When tetragonal NaIn₃Sb₂Te₂ (P4̄m2) is calculated with SCAN+rVV10 (remark: doubtful: the gap is so narrow that the bands may be inverted), the hole mass (harmonic mean over directions) is 0.119 m_e.
When monoclinic CsBe₂I₅ (C2) is calculated with AM05 (remark: doubtful), the hole mass (harmonic mean over directions) is 0.919 m_e.
When monoclinic Ca₂ZrSnO₆ (Pm) is calculated with DFT-r2SCAN (remark: doubtful), the hole mass (harmonic mean over directions) is 1.634 m_e.
We ran r2SCAN+D3(BJ) on monoclinic C₁₃H₁₀N₄Te₅ (C2) (biaxially strained by +1.5% in the (010) plane) and found that its hole mass (harmonic mean over directions) is 1.175 m_e.
We ran mTASK on hexagonal CsZnP (P6̄m2) (uniaxially strained by -0.8% along [11̄00]) (remark: doubtful) and found that its hole mass (harmonic mean over directions) is 0.280 m_e.
We ran r2SCAN+D3(BJ) on monoclinic GeH₃BCl₅PPb (P2₁/m) (under 1 GPa) (remark: doubtful) and found that its hole mass (harmonic mean over directions) is 2.698 m_e.
We ran MS1 on monoclinic C₈H₈Br₄ (P2₁/c) and found that its hole mass (harmonic mean over directions) is 1.628 m_e.
We ran r2SCAN+D4 on monoclinic C₂H₈N₂ (P2₁/c) (under 1 GPa) (remark: doubtful) and found that its hole mass (harmonic mean over directions) is 1.158 m_e.